Our DFT code (r²SCAN) predicts that boron-doped silicon with a dopant concentration of 10^18.8 cm⁻³, grown at 950 °C under a hydrogen partial pressure of 10^−2.5 bar has a log10 of the holes per cm³ of 18.80 and an acceptor level of 0.0274 eV.
VASP (PBEsol with hybrid band edges) predicts that GaSb with 10^19 zinc dopant atoms per cubic centimetre, synthesized at 700 °C with the anion share set to 1 has a log10 of the holes per cm³ of 19.00, an acceptor level of 0.0107 eV and a supersaturation of -0.748 eV.
VASP (PBEsol) gives niobium-doped MoS2 (10^20.68 cm⁻³) codoped with rhenium (10^20.6 cm⁻³) and grown at T = 900 °C with anion share 0.75 a log10 of the holes per cm³ of 19.91, a log10 of the solubility per cm³ of 21.02 and a supersaturation of -0.470 eV.
VASP (PBEsol) gives AlAs with a GaAs content of 39% and beryllium doping of 10^18.5 cm⁻³, for a growth temperature of 800 °C and an anion share of 0.5 a log10 of the holes per cm³ of 18.34, a log10 of the solubility per cm³ of 20.16 and a supersaturation of -0.639 eV.